## HgZn2Te3 in Imm2
DFT (LDA) results
remark: doubtful: it includes the strain energy of another functional's geometry
E<sub>f</sub>: -0.31 eV per atom

## MgPb<sub>3</sub>S<sub>4</sub> in R-3m, rhombohedral
SevenNet-l3i5 (machine-learned potential) results
mean atomic volume: 24.7 Å³ per atom

## CoNiAg<sub>6</sub> in Cmmm, orthorhombic
DFT-HSE06 results
calculated electronic band gap: 0.00 eV

## Pd10CdGaAs2 in Pmmm, +1% biaxial strain in the (100) plane
r2SCAN+rVV10 results
calculated electronic band gap: 0.00 eV

## TiCu<sub>3</sub>Al<sub>2</sub> in P6<sub>3</sub>/mmc, hexagonal
SevenNet-0 (machine-learned potential) results
G<sub>VRH</sub>: 14.12 GPa
Young's modulus (Voigt–Reuss–Hill average): 40.83 GPa
stiffness matrix element C11: 174.1 GPa
stiffness matrix element C12: 148.7 GPa
stiffness matrix element C13: 93.79 GPa
stiffness matrix element C33: 144.8 GPa

## CeSn in I4<sub>1</sub>/amd, tetragonal
DFT-PBEsol results
calculated electronic band gap: 0.00 eV

## NaCN in Cc, monoclinic, 0.5 GPa
optPBE-vdW results
CBM effective mass: 0.98 m_e

## CaAg<sub>2</sub>GeS<sub>4</sub> in I-42m, tetragonal
DFT-PBEsol results
average DOS within approximately ±0.2 eV of the Fermi level: 0.015 states/eV per atom

## TiCoCuIr in F-43m, cubic
DFT-r2SCAN results
remark: doubtful
calculated electronic band gap: 0.00 eV

## LuInSn<sub>2</sub> in P4/nmm, tetragonal, strained +1.5% in shear between [110] and [001]
DFT-HSE06 results
average DOS within approximately ±0.2 eV of the Fermi level: 0.376 states/eV per atom
energy relative to the unstrained structure: 0.435 meV per atom
shearing stress: 0.403 GPa

## C<sub>16</sub>H<sub>14</sub>IN<sub>3</sub>Se<sub>2</sub> in P1, triclinic
HSE06+D3(BJ) results
remark: doubtful
CBM effective mass: 3.23 m_e

## Co<sub>2</sub>Pt in Cmcm, orthorhombic, -2.4% strain applied along the [100] axis
PBEsol+DMFT results
largest long-lived d-shell local moment in the paramagnetic state: 0.965 μ_B
largest equal-time local magnetic moment of any d shell: 1.690 μ_B
mass enhancement m*/m: 2.311